DFT results

CuCaGe₃ (space group #65) by r2SCAN → density 5.56 g/cm³, energy above competing phases 69 meV/atom, cohesive energy 3.83 eV/atom, states at Fermi level 0.28 per eV per atom
CuSbS (space group #62) by r2SCAN → density 5.35 g/cm³, energy above competing phases 39 meV/atom, cohesive energy 3.33 eV/atom
Hf₃YN₄ (space group #166) by r2SCAN → density 11.57 g/cm³, energy above competing phases 26 meV/atom, cohesive energy 7.22 eV/atom, states at Fermi level 0.27 per eV per atom
Sr7Cu16ZnO24 (space group C2) by r2SCAN+U → density 5.55 g/cm³
CuAl2-type Ta2Ni (space group I4/mcm) by r2SCAN → density 15.06 g/cm³, cohesive energy 7.11 eV/atom, states at Fermi level 0.847 per eV per atom
Mn3FeGa2 (space group Cm) by r2SCAN → density 7.27 g/cm³, energy above competing phases 51 meV/atom, cohesive energy 3.47 eV/atom, states at Fermi level 0.64 per eV per atom
LiGaO₂ (lithium metagallate) (space group #33) by r2SCAN → density 4.21 g/cm³, cohesive energy 4.74 eV/atom; vs experimental value: density 4.187 g/cm³ (orthorhombic, point group mm2, single crystal)
CuBa₄ (space group #64) by vdW-DF3-opt2 → density 4.03 g/cm³, energy above competing phases 42 meV/atom, states at Fermi level 1.31 per eV per atom
LaMo6Se8 (space group R-3) by r2SCAN → density 7.00 g/cm³, energy above competing phases -16 meV/atom, cohesive energy 4.76 eV/atom, states at Fermi level 0.51 per eV per atom
CuZrSiAs (space group #129) by revTPSS → density 6.79 g/cm³, states at Fermi level 0.16 per eV per atom
SnGa₄C₄ (space group #186) by r2SCAN → density 6.26 g/cm³, energy above competing phases 548 meV/atom, cohesive energy 4.46 eV/atom
Zn₃Mg₂SeS₄ (space group #44) by r2SCAN → density 3.51 g/cm³, energy above competing phases 23 meV/atom, cohesive energy 3.43 eV/atom